Simulation summary

mBEEF run on ordered Sn0.5Si0.3Ge0.2 [Cm] (remark: doubtful: it includes the strain energy of another functional's geometry) finished: energy relative to the composition-weighted average of SnGe and SnSi in their Cm forms = 9.690 meV per atom